Computed values

| Compound | Symmetry | System | Functional | Result | observed |
|---|---|---|---|---|---|
| CaO (quicklime) | - | (001) plane strained biaxially by +3% | PBE | min. optical phonon freq. at Γ (imag. as negative) 186.9 cm^-1; average ε∞ 3.772 | unstrained CaO (rocksalt, Fm-3m): electronic permittivity = 3.33 |
| LiCu6Cd | P4/mmm | - | PET-OMat-S (machine-learned potential) | min. optical phonon freq. at Γ (imag. as negative) 89.49 cm^-1 | - |